Computed values

compound	system	method	remark	transition level above valence band of amorphous HfO2 (+1/-1) [eV]	transition level below conduction band of amorphous HfO2 (+1/-1) [eV]	transition level above valence band of amorphous Al2O3 (+1/-1) [eV]	transition level below conduction band of amorphous Al2O3 (+1/-1) [eV]
substitutional Al on an Hf site near the amorphous HfO2/amorphous Al2O3 interface	d = 1.1 Å from interface 2 into a-HfO2, local coordination 6 × O	HSE	one site in one model; includes a wider rearrangement of the stack; involves a charge at which the stack's own anions bond to each other; not converged with the cell's size; this method missed its lab check	1.12	4.43	0.88	4.56